Computed values

- InAs in F-43m, No. 216, hydrostatic tensile loading: r2SCAN In-As bond length (most elongated bond) at an average linear strain of 0% 2.646 angstrom, In-As bond length (most elongated bond) at an average linear strain of 0.8% 2.667 angstrom, In-As bond length (most elongated bond) at an average linear strain of 2% 2.699 angstrom, In-As bond length (most elongated bond) at an average linear strain of 4% 2.752 angstrom, In-As bond length (most elongated bond) at an average linear strain of 6% 2.804 angstrom, In-As bond length (most elongated bond) at an average linear strain of 8% 2.857 angstrom